Formula, Method, Remark, Result
amorphous Si50B45Zr5 oxide, r²SCAN+rVV10, a learned potential made the glass, density ρ 2.250 g/cm3; E-modulus 47.8 GPa; mean cation coordination number 3.59; bond length averaged over all bonds 1.550 Å; formation energy E_f -2.82 eV/atom
glassy Al0.6Si0.4O1.7, r²SCAN+rVV10, a learned potential made the glass, density ρ 2.761 g/cm3; E-modulus 109 GPa; mean cation coordination number 4.30; bond length averaged over all bonds 1.737 Å; formation energy E_f -3.07 eV/atom
glassy Ge30S32Se18Te20, r²SCAN+rVV10, a learned potential made the glass, density ρ 3.905 g/cm3; E-modulus 18.5 GPa; average CN 2.62; bond length averaged over all bonds 2.382 Å; formation energy E_f -0.171 eV/atom
amorphous Ge35Ga20Sb15Te30, r²SCAN+rVV10, a learned potential made the glass, density ρ 5.471 g/cm3; E-modulus 44.1 GPa; average CN 3.44; bond length averaged over all bonds 2.630 Å; formation energy E_f -0.0107 eV/atom
amorphous Si63Y37 oxide, r²SCAN+rVV10, a learned potential made the glass, density ρ 3.448 g/cm3; E-modulus 77.9 GPa; mean cation coordination number 4.91; bond length averaged over all bonds 1.962 Å; formation energy E_f -3.29 eV/atom
amorphous Hf64Lu36 oxynitride with 50% N, r²SCAN+rVV10, a learned potential made the glass, density ρ 9.849 g/cm3; E-modulus 146 GPa; mean cation coordination number 5.65; bond length averaged over all bonds 2.180 Å; formation energy E_f -2.69 eV/atom
glassy B0.59Al0.35Y0.06OxNy (N/(N+O) = 0.3), r²SCAN+rVV10, a learned potential made the glass, density ρ 2.718 g/cm3; E-modulus 108 GPa; mean cation coordination number 3.77; bond length averaged over all bonds 1.695 Å; formation energy E_f -2.30 eV/atom
amorphous Co84Ta16, DFT (r2SCAN), a learned potential made the glass, density ρ 10.89 g/cm3; average CN 12.5; bond length averaged over all bonds 2.575 Å; formation energy E_f 0.0650 eV/atom
glassy Al0.48Si0.27Y0.25OxNy (N/(N+O) = 0.2), r²SCAN+rVV10, a learned potential made the glass, density ρ 3.641 g/cm3; E-modulus 134 GPa; mean cation coordination number 4.75; bond length averaged over all bonds 1.952 Å; formation energy E_f -2.91 eV/atom
glassy Si0.69Al0.24Ca0.07O1.81, r²SCAN+rVV10, a learned potential made the glass, density ρ 2.496 g/cm3; E-modulus 77.2 GPa; mean cation coordination number 4.19; bond length averaged over all bonds 1.744 Å; formation energy E_f -3.04 eV/atom
glassy Zr0.5La0.4Hf0.1O1.8, r²SCAN+rVV10, a learned potential made the glass, density ρ 6.204 g/cm3; E-modulus 109 GPa; mean cation coordination number 6.63; bond length averaged over all bonds 2.281 Å; formation energy E_f -3.72 eV/atom
glassy S39Sb52Te9, r²SCAN+rVV10, a learned potential made the glass, density ρ 4.870 g/cm3; E-modulus 23.3 GPa; average CN 2.60; bond length averaged over all bonds 2.654 Å; formation energy E_f -0.0916 eV/atom
glassy Te0.5Si0.25Se0.25, r²SCAN+rVV10, a learned potential made the glass, density ρ 4.361 g/cm3; E-modulus 15.4 GPa; average CN 2.53; bond length averaged over all bonds 2.496 Å; formation energy E_f -0.111 eV/atom
glassy Zr0.51Bi0.35La0.14O1.755, r²SCAN+rVV10, a learned potential made the glass, density ρ 6.633 g/cm3; E-modulus 82.9 GPa; mean cation coordination number 5.91; bond length averaged over all bonds 2.227 Å; formation energy E_f -2.91 eV/atom
"amorphous SiO2–Al2O3–La2O3 (70.1 mol% SiO2, 16.9 mol% Al2O3, 13 mol% La2O3)", r²SCAN+rVV10, a learned potential made the glass, density ρ 3.399 g/cm3; E-modulus 76.1 GPa; mean cation coordination number 4.63; bond length averaged over all bonds 1.925 Å; formation energy E_f -3.20 eV/atom
glassy La0.9Nb0.1O1.6, r²SCAN+rVV10, a learned potential made the glass, density ρ 6.120 g/cm3; E-modulus 81.6 GPa; mean cation coordination number 6.47; bond length averaged over all bonds 2.420 Å; formation energy E_f -3.60 eV/atom
glassy Ge0.5Te0.3As0.2, r²SCAN+rVV10, a learned potential made the glass, density ρ 5.408 g/cm3; E-modulus 39.0 GPa; average CN 3.21; bond length averaged over all bonds 2.585 Å; formation energy E_f 0.0909 eV/atom
non-crystalline Fe69Nb17Si14, DFT (r2SCAN), a learned potential made the glass, density ρ 7.485 g/cm3; average CN 12.5; bond length averaged over all bonds 2.644 Å; formation energy E_f -0.0164 eV/atom
amorphous Si64Al18Y18 oxynitride with 14% N, r²SCAN+rVV10, a learned potential made the glass, density ρ 3.147 g/cm3; E-modulus 104 GPa; mean cation coordination number 4.49; bond length averaged over all bonds 1.856 Å; formation energy E_f -2.86 eV/atom
glassy Ge20Se45Si5Te30, r²SCAN+rVV10, a learned potential made the glass, density ρ 4.550 g/cm3; E-modulus 15.5 GPa; average CN 2.53; bond length averaged over all bonds 2.478 Å; formation energy E_f -0.120 eV/atom
glassy Si0.67La0.19Ti0.14O1.905, r²SCAN+rVV10, a learned potential made the glass, density ρ 3.277 g/cm3; E-modulus 62.4 GPa; mean cation coordination number 4.62; bond length averaged over all bonds 1.907 Å; formation energy E_f -3.16 eV/atom
amorphous Si72Al28 oxynitride with 15% N, r²SCAN+rVV10, a learned potential made the glass, density ρ 2.554 g/cm3; E-modulus 99.4 GPa; mean cation coordination number 4.03; bond length averaged over all bonds 1.684 Å; formation energy E_f -2.66 eV/atom
glassy Ta0.5Ti0.35Bi0.15O2.175, r²SCAN+rVV10, a learned potential made the glass, density ρ 6.777 g/cm3; E-modulus 94.1 GPa; mean cation coordination number 5.72; bond length averaged over all bonds 2.009 Å; formation energy E_f -2.93 eV/atom
glassy Si0.69Y0.31OxNy (N/(N+O) = 0.56), r²SCAN+rVV10, a learned potential made the glass, density ρ 3.728 g/cm3; E-modulus 143 GPa; mean cation coordination number 4.71; bond length averaged over all bonds 1.984 Å; formation energy E_f -2.14 eV/atom
glassy W0.6B0.4, DFT (r2SCAN), a learned potential made the glass, density ρ 15.72 g/cm3; formation energy E_f 0.0279 eV/atom
glassy Ge13S63Sb24, a learned potential, -, density ρ 3.415 g/cm3; atom density 34.94 atoms/nm³; mean coordination number (MCN) 2.528
glassy Al13B40Mo47, DFT (r2SCAN), a learned potential made the glass, density ρ 7.445 g/cm3; average CN 11.3; bond length averaged over all bonds 2.547 Å; formation energy E_f -0.101 eV/atom
glassy Si0.59B0.34Zr0.07O1.83, r²SCAN+rVV10, a learned potential made the glass, density ρ 2.364 g/cm3; E-modulus 52.4 GPa; mean cation coordination number 3.75; bond length averaged over all bonds 1.589 Å; formation energy E_f -2.87 eV/atom
amorphous Si51Y25La18Zr6 oxide, r²SCAN+rVV10, a learned potential made the glass, density ρ 4.138 g/cm3; E-modulus 85.7 GPa; mean cation coordination number 5.35; bond length averaged over all bonds 2.087 Å; formation energy E_f -3.39 eV/atom
amorphous Fe65Co18Hf17, DFT (r2SCAN), a learned potential made the glass, density ρ 9.617 g/cm3; average CN 12.6; bond length averaged over all bonds 2.672 Å; formation energy E_f 0.0180 eV/atom
glassy In7Se79Si14, r²SCAN+rVV10, a learned potential made the glass, density ρ 4.062 g/cm3; E-modulus 13.9 GPa; average CN 2.51; bond length averaged over all bonds 2.398 Å; formation energy E_f -0.216 eV/atom
glassy Ta0.68La0.32O2.18, r²SCAN+rVV10, a learned potential made the glass, density ρ 7.374 g/cm3; E-modulus 84.1 GPa; mean cation coordination number 6.27; bond length averaged over all bonds 2.173 Å; formation energy E_f -3.29 eV/atom